compound, space group, method, remark, formation energy [eV/atom]
Al3SnCu2, Fmm2, DFT (r2SCAN), -, -0.03
In5Sn, C2/m, DFT (r2SCAN), -, 0.04
rhombohedral K2RbLaI6, "R3, No. 146", hybrid DFT (HSE06), doubtful: it includes the strain energy of another functional's geometry, -1.74
orthorhombic CdSnS3, "Pnma, No. 62", DFT (PBEsol), -, -0.38
tetragonal BaTaO3, "P4/mmm, No. 123", hybrid DFT (HSE06), -, -2.92
cubic ZrMnZn4, "F-43m, No. 216", DFT (PBEsol), -, -0.14
trigonal In3Al3N5As, "P3m1, No. 156", hybrid DFT (HSE06), doubtful: it includes the strain energy of another functional's geometry, -0.50
monoclinic YClI2, "C2/m, No. 12", rVV10, -, -2.02
Ga7P2As2Sb3, R3m, DFT (PBEsol), -, -0.20
RhAl6Ge2, P-62m, OFR2, -, -0.25
hexagonal AuAg3, "P63/mmc, No. 194", hybrid DFT (HSE06), doubtful: it includes the strain energy of another functional's geometry, -0.03
tetragonal HfNbTi2N4, "I4/mmm, No. 139", hybrid DFT (HSE06), doubtful: it includes the strain energy of another functional's geometry, -1.59
monoclinic Sr2ZrTiO6, "C2/m, No. 12", r2SCAN+D3(BJ)-ATM, -, -3.56
Rb2ICl, Amm2, hybrid DFT (HSE06), -, -1.85
trigonal ordered Mg0.25Hg0.75Te, "P3m1, No. 156", DFT (r2SCAN), -, -0.40
TiNb2, P63/mmc, DFT (PBEsol), -, 0.13